DFT results

hexagonal K1 Mo2 Se6 V1 (space group P6̄2m, hexagonal) | HSE06 | calculated VBM–CBM gap 1.42 eV
tetragonal Co1 H4 Ni2 (space group P4/mmm, tetragonal) | r2SCAN | calculated VBM–CBM gap 0.00 eV